First-principles data

compound; space group; theory; result
Cl6 Eu5 O4 Si1; C2/c; r2SCAN meta-GGA; "electron mass in a direction 8° away from the perpendicular to the b–c plane 0.45 m_e; me* perpendicular to that axis 0.46 m_e"
Sr10Cu5W4MoO30; I4/m; r2SCAN meta-GGA; magnitude of ms(Cu) with SOC 0.68 Bohr magnetons
B10 Ni1 Y2; Pbam; r2SCAN meta-GGA; "real permittivity ε′ at 633 nm 4.8; imaginary dielectric function ε2(633 nm) 14"
MnNiSb6; C2/m; r2SCAN meta-GGA; maximum ρλ over the transport axes 27.6 ×10⁻¹⁶ Ω m²